Simulation summary

With r2SCAN+rVV10, we obtain for a suspended 4-cation-layer-thick TiO2 membrane cut parallel to the (112) plane of anatase (I41/amd) (uncovered surfaces) (remark: not checked against measurements; these methods wrongly put other TiO2 phases below rutile) an energy above the bulk P42/mnm rutile phase of 526.4 meV per cation and a ΔE_bulk of the parent crystal vs. rutile (P42/mnm) of -4.3 meV per cation.